{"compound": "ScTiB₄", "space_group": "P6/mmm", "method": "DFT (r2SCAN)", "phonon-limited resistivity at 300 K [μΩ cm]": 7.1}
{"compound": "DyRu2B", "space_group": "Pnma", "method": "DFT (r2SCAN)", "remark": "4f moments left out", "magnetic moment [μB per atom]": 0.00}
{"compound": "CuIn₃Sb₂Te₂", "space_group": "P4̄m2", "method": "DFT (r2SCAN)", "free path beyond which half of the heat is carried at 300 K by the Boltzmann equation in r2SCAN [nm]": 102.1, "share of the heat-carrying phonons' scattering that is by four-phonon collisions at 300 K by the Boltzmann equation in r2SCAN [%]": 17.5}
{"compound": "MgGaAlS₄", "space_group": "I4̄", "method": "r2SCAN+rVV10", "formation energy [eV per atom]": -1.23}
{"compound": "Rh₃CuAl₂", "space_group": "P4/mmm", "method": "DFT (r2SCAN)", "volume [Å³ per atom]": 13.0}
{"compound": "Fe6Ga2C", "space_group": "P4/mmm", "system": "transition: Curie", "method": "DFT (r2SCAN)", "energy of disordered spins above the order [meV per spin]": 170, "share of their size that disordered spins keep [%]": 95, "change of pressure as the spins disorder [GPa]": -0.7}
{"compound": "Ca₂P₂Se₆", "space_group": "P2₁/c", "method": "r2SCAN+rVV10", "magnetic moment [μB per atom]": 0.00}
{"compound": "CaAuP", "space_group": "P6₃/mmc", "method": "DFT (r2SCAN)", "transmittance of daylight through a film 10 nm thick [%]": 24, "plasmonic quality −ε1/ε2 at 633 nm": 0.00, "reflectance at 633 nm [%]": 48, "contrast of the reflectance between polarisations at 633 nm [points]": 7, "mean ε2 of the transitions between bands from 800 to 2500 nm": 8.4, "mean absorption of a small sphere in water from 700 to 1350 nm [μm² per μm³]": 2.54}
{"compound": "Sc₅SiTe₄", "space_group": "I4/m", "method": "Meep, on r2SCAN+rVV10", "wire-grid extinction ratio at 193 nm [dB]": 23.7, "wire-grid transmittance at 193 nm [%]": 28}
{"compound": "InGaN2", "space_group": "Pmc21", "method": "hybrid DFT (HSE06)", "magnetic moment [μB per atom]": 0.00}
{"compound": "NaInSe₂", "space_group": "I4̄2d", "method": "DFT (r2SCAN)", "formation energy [eV per atom]": -1.00}
{"compound": "Sr₃Zr₂O₇", "space_group": "I4/mmm", "method": "DFT (r2SCAN)", "calculated band gap [eV]": 3.79}
{"compound": "Sc₃Au₄Al₇", "space_group": "C2/m", "method": "DFT (r2SCAN)", "magnetic moment [μB per atom]": 0.00}
{"compound": "MnZn2", "space_group": "I41/amd", "method": "DFT (r2SCAN)", "volume [Å³ per atom]": 13.9}
{"compound": "W₄Co₂C", "space_group": "Fd3̄m", "method": "DFT (r2SCAN)", "volume [Å³ per atom]": 12.7}
{"compound": "ZnGaPS", "space_group": "R3m", "method": "DFT (r2SCAN)", "strength of the strongest infrared line [km/mol per formula unit]": 426, "strength per volume of all the infrared lines [km/mol per Å³]": 15.51, "share of the strongest infrared line in the strength of all [%]": 34, "highest vibration at Γ, without the longitudinal shift [cm⁻¹]": 375}
{"compound": "InTeS", "space_group": "P2₁", "method": "r2SCAN+rVV10", "shear modulus [GPa]": 8, "Young's modulus [GPa]": 21}
{"compound": "AgGaO₂", "space_group": "Pna2₁", "system": "temperature: 300, bands: hse06, carriers: holes, doping: 19", "method": "strained cells' levels (r2SCAN, without spin-orbit coupling)", "holes' deformation potential [eV]": 3.1}
{"compound": "V₄Si₂C", "space_group": "Pbam", "method": "phonons alone in r2SCAN, at 300 K", "mean free path of electrons at 300 K in r2SCAN, with any correction for spin-orbit coupling [nm]": 4.1, "phonon-limited resistivity at 300 K [μΩ cm]": 43.44}
{"compound": "MgMo₂O₅", "space_group": "Cmcm", "method": "r2SCAN+U", "magnetic moment [μB per atom]": 0.00}
{"compound": "Tl2MgSnTe4", "space_group": "I-42m", "method": "r2SCAN+rVV10", "density [g/cm³]": 6.76, "energy above competing phases [meV/atom]": -12, "cohesive energy [eV/atom]": 3.01}
{"compound": "Mg₂SnGeAs₄", "space_group": "I4̄", "method": "hybrid DFT (HSE06)", "calculated least direct gap [eV]": 1.39}
{"compound": "Ca₃SbBO₃", "space_group": "P6₃/mmc", "system": "temperature: 300, mass of: Sb, mass: 74.9", "method": "Boltzmann equation in r2SCAN, with Sb's mass set to 74.9", "mean lattice thermal conductivity at 300 K by the Boltzmann equation in r2SCAN, with one element's mass changed [W/(m K)]": 2.72, "lattice thermal conductivity in its best direction at 300 K by the Boltzmann equation in r2SCAN, with one element's mass changed [W/(m K)]": 2.91, "lattice thermal conductivity in its worst direction at 300 K by the Boltzmann equation in r2SCAN, with one element's mass changed [W/(m K)]": 2.62, "ratio of the best direction's lattice thermal conductivity to the worst's at 300 K by the Boltzmann equation in r2SCAN, with one element's mass changed": 1.11, "mean lattice thermal conductivity with one isotope of each element at 300 K by the Boltzmann equation in r2SCAN, with one element's mass changed [W/(m K)]": 2.76, "mean width of the phonons, as a share of their frequency, at 300 K by the Boltzmann equation in r2SCAN, with one element's mass changed [%]": 4.07}
{"compound": "CuCd₂GaTe₄", "space_group": "I4̄", "system": "temperature: 300, grain: 20", "method": "DFT (r2SCAN)", "lattice thermal conductivity in its best direction at 300 K by the Boltzmann equation in r2SCAN [W/(m K)]": 4.96, "mean lattice thermal conductivity with one isotope of each element at 300 K by the Boltzmann equation in r2SCAN [W/(m K)]": 4.87, "share of the heat-carrying phonons' scattering that is by four-phonon collisions at 300 K by the Boltzmann equation in r2SCAN [%]": 19.0, "free path beyond which half of the heat is carried at 300 K by the Boltzmann equation in r2SCAN [nm]": 154.5, "lattice thermal conductivity along a at 300 K by the Boltzmann equation in r2SCAN [W/(m K)]": 4.96, "lattice thermal conductivity along b at 300 K by the Boltzmann equation in r2SCAN [W/(m K)]": 4.96}
{"compound": "kesterite Ag₂ZnGeS₄", "method": "hybrid DFT (HSE06)", "static dielectric constant": 8.6}
{"compound": "Ti₇TaC₈", "space_group": "Fm3̄m", "method": "DFT (r2SCAN)", "formation energy [eV per atom]": -0.98}
{"compound": "Bi₂In₂S₅", "space_group": "P3̄m1", "method": "r2SCAN+rVV10", "density [g/cm³]": 6.13, "energy above competing phases [meV/atom]": 127, "cohesive energy [eV/atom]": 3.34, "states at Fermi level [per eV per atom]": 0.13}
{"compound": "BaSnO₂", "space_group": "P2₁/c", "system": "(010) surface", "method": "DFT (r2SCAN)", "surface energy [J/m²]": 0.25}
{"compound": "Rh₂O₃", "space_group": "R3̄c", "system": "temperature: 300", "method": "Boltzmann equation in PET-MAD, on a structure that the potential relaxed and DFT didn't", "share of the lattice thermal conductivity that is tunnelling between modes at 300 K by the Boltzmann equation in a learned potential [%]": 0.35, "share of the heat-carrying phonons' scattering that is by four-phonon collisions at 300 K by the Boltzmann equation in a learned potential [%]": 1.9, "free path beyond which half of the heat is carried at 300 K by the Boltzmann equation in a learned potential [nm]": 170.7, "lattice thermal conductivity along a at 300 K by the Boltzmann equation in a learned potential [W/(m K)]": 63.51, "lattice thermal conductivity along b at 300 K by the Boltzmann equation in a learned potential [W/(m K)]": 63.51, "lattice thermal conductivity along c at 300 K by the Boltzmann equation in a learned potential [W/(m K)]": 59.83}
{"compound": "TmZn₃", "space_group": "Pnma", "method": "DFT (r2SCAN)", "bulk modulus [GPa]": 86}
{"compound": "Mg₂GeSiAs₄", "space_group": "I4̄", "method": "DFT (r2SCAN)", "lattice thermal conductivity in its best direction at 300 K by the Boltzmann equation in r2SCAN [W/(m K)]": 17.92}
{"compound": "Sr2SiSe2S2", "space_group": "Ama2", "method": "a model fitted to full electron-phonon transport (PBEsol, on bands fitted to HSE06's, with spin-orbit coupling)", "best power factor with holes, as a mean over directions, by a model fitted to full matrix elements [μW/(cm K²)]": 2.1, "best power factor with electrons, as a mean over directions, by a model fitted to full matrix elements [μW/(cm K²)]": 3.2}